rev-vdW-DF2 run on hydroxylated α-cristobalite SiO2(101) (single silanols, 4.9 OH/nm²), band of the O-H stretch of OH bonded to Hf and Si (one mode per cell) at the reacting site before the step Hf-O-H* + Zr(NMe2)4 → Hf-O-Zr(NMe2)3* + HNMe2 (earlier: HfCl4 binds at O-H and loses Cl as HCl, then H2O replaces the grafted group's Cl with OH, releasing HCl (three times)), cell area 1.6 nm² (remark: such values missed their lab check in r2SCAN+rVV10) finished: harmonic wavenumber = 3574 cm-1